* interstitial H in a stack of amorphous Al2O3 between W(110) electrodes with 6.2 more O per nm², 3.8 Å inside the electrode from interface 1, 8.8×10¹³ per cm²: r2SCAN (remark: one site in one model) length of the H atom's shortest bond, to W 1.85 Å, Bader charge of the H atom -0.58 e